## ordered Hf0.5Zr0.5S2, atomically thin sheet, uniaxially strained by +2.4% along a shortest lattice vector, transverse dimensions unchanged
HSE06@PBE results
VBM depth below vacuum: 6.91 eV

## potassium iodide, atomically thin sheet, in the TlI lattice
r²SCAN results
VBM depth below vacuum: 6.04 eV

## magnesium thioaluminate, atomically thin sheet
HSE06@PBE results
VBM depth below vacuum: 6.03 eV

## InBCO, atomically thin sheet
GGA-PBEsol results
remark: doubtful
VBM depth below vacuum: 7.36 eV

## ordered MoSe1.5Te0.5, atomically thin sheet
PBE0@PBE results
remark: doubtful
VBM depth below vacuum: 5.87 eV

## TiSn3S8, atomically thin sheet
GGA-PBEsol results
VBM depth below vacuum: 6.40 eV

## BiSbSe2Te, atomically thin sheet
HSE06@PBE results
VBM depth below vacuum: 5.95 eV

## SnSe2, sheet
HSE03 results
VBM depth below vacuum: 6.39 eV